DFT results

Task: estimate the r2SCAN+D4 result for Sc4Se3SCl4 (P3m1, no. 156).
Answer: net magnetization 0.00 Bohr magnetons per atom

Task: estimate the DFT (r2SCAN) result for Pd5Ba6 (R-3, no. 148).
Answer: net magnetization 0.00 Bohr magnetons per atom

Q: What does r2SCAN+rVV10 give for ThCa3N3 (Pm-3m, no. 221) (remark: the magnetic order is undecided)?
A: The net magnetization is 0.14 Bohr magnetons per atom.

Q: What does r2SCAN+rVV10 give for Ge4Se3S (R3m, no. 160)?
A: The net magnetization is 0.00 Bohr magnetons per atom.

Task: estimate the DFT (r2SCAN) result for RuCoY2 (Fm-3m, no. 225).
Answer: net magnetization 0.00 Bohr magnetons per atom

Task: estimate the DFT (r2SCAN) result for Ac4SbSi2O8F (P21/m, no. 11).
Answer: net magnetization 0.00 Bohr magnetons per atom

Q: What does r2SCAN0 give for Pt6ZnMgSr4F36 (P-1, no. 2)?
A: The net magnetization is 0.00 Bohr magnetons per atom.

Task: estimate the hybrid DFT (HSE06) result for BeCu4Si2S7 (Cc, no. 9).
Answer: net magnetization 0.00 Bohr magnetons per atom

Task: estimate the r2SCAN+rVV10 result for HfSnN2 (R3m).
Answer: net magnetization 0.00 Bohr magnetons per atom

Task: estimate the PBE0 result for monticellite (MgCaSiO4).
Answer: net magnetization 0.00 Bohr magnetons per atom

Q: What does hybrid DFT (HSE06) give for Ni5Zn3Mg7O15 (P1, no. 1) (remark: the magnetic order is undecided)?
A: The net magnetization is 0.00 Bohr magnetons per atom.

Task: estimate the DFT (r2SCAN) result for AlGa3Sr4Li4N8 (P-1, no. 2).
Answer: net magnetization 0.00 Bohr magnetons per atom

Q: What does DFT (r2SCAN) give for Rb2Co3Ga13 (Pmma)?
A: The net magnetization is 0.00 Bohr magnetons per atom.

Task: estimate the DFT (r2SCAN) result for Ag3Pd (Pmm2, no. 25).
Answer: net magnetization 0.00 Bohr magnetons per atom

Task: estimate the DFT-PBEsol result for AlAu4Pd5 (Cmmm, no. 65).
Answer: net magnetization 0.00 Bohr magnetons per atom

Q: What does DFT (r2SCAN) give for ScNb3C3 (I4132)?
A: The net magnetization is 0.00 Bohr magnetons per atom.